Calculated properties

When CsK2AsO4 in I-42m (+1% uniaxial strain along [110], other dimensions held) is calculated with DFT-PBEsol, the calculated E_g is 3.48 eV.